| formula | case | method | remark | harmonic ΔG_ads at 200 °C, 10 Pa [eV] | harmonic ΔG_ads at 300 °C, 10 Pa [eV] | harmonic ΔG_ads at 400 °C, 10 Pa [eV] |
|---|---|---|---|---|---|---|
| SiHCl3* on Si-terminated NiSi2(111) | - | rev-vdW-DF2 | this method missed its lab check on binding energies | 0.80 | 1.03 | 1.26 |
| CH3NC(CH3)NCH2* on Al/Ni-terminated NiAl(110) | - | RPBE//rev-vdW-DF2 | the same calculation in rev-vdW-DF2 missed its lab check on binding energies | 0.53 | 0.83 | 1.13 |
| Ti(N(CH3)2)4 adsorbed on Si-terminated TiSi(210) (axes b < c < a) | - | r²SCAN+rVV10//rev-vdW-DF2 | the same calculation in rev-vdW-DF2 missed its lab check on binding energies; some starts fell apart, so it may be short-lived | -0.25 | 0.11 | 0.47 |
| AlH2(N(CH3)2)(ads) on Mo(110) | - | RPBE//rev-vdW-DF2 | the same calculation in rev-vdW-DF2 missed its lab check on binding energies | -0.61 | -0.33 | -0.05 |
| c-C(CHCH2)CHCHCHCHCH/Ru(10-11) | - | rev-vdW-DF2 | this method missed its lab check on binding energies | -2.58 | -2.25 | -1.94 |
| Al(CH3)2Cl* on Al-terminated RuAl(100) | - | r²SCAN+rVV10//rev-vdW-DF2 | the same calculation in rev-vdW-DF2 missed its lab check on binding energies | -0.51 | -0.22 | 0.07 |
| MoO2Br adsorbed on the Mo/N-terminated (001) surface of β-Mo2N | - | optB88-vdW//rev-vdW-DF2 | the same calculation in rev-vdW-DF2 missed its lab check on binding energies | -3.93 | -3.62 | -3.32 |
| F adatom on Al-terminated Al3Ta(110) | - | r²SCAN+rVV10//rev-vdW-DF2 | the same calculation in rev-vdW-DF2 missed its lab check on binding energies | -4.41 | -4.20 | -3.99 |
| N2O(ads) on Rh(111) | - | rev-vdW-DF2 | this method missed its lab check on binding energies | 0.57 | 0.81 | 1.05 |
| Al(N(CH3)2)2(iPr-amd) adsorbed on Al-terminated θ-CuAl2(001) | iPr-amd: N,N'-diisopropylacetamidinate | r²SCAN+rVV10//rev-vdW-DF2 | the same calculation in rev-vdW-DF2 missed its lab check on binding energies | -0.57 | -0.20 | 0.17 |
| HF* on Si-terminated Mo5Si3(110) | - | RPBE//rev-vdW-DF2 | the same calculation in rev-vdW-DF2 missed its lab check on binding energies | 0.86 | 1.04 | 1.22 |
| Ru/Si-terminated CsCl-structured RuSi(110) with adsorbed cyclo[CH2CH2CH2CH2CHCH] | - | r²SCAN+rVV10//rev-vdW-DF2 | the same calculation in rev-vdW-DF2 missed its lab check on binding energies | 0.26 | 0.52 | 0.78 |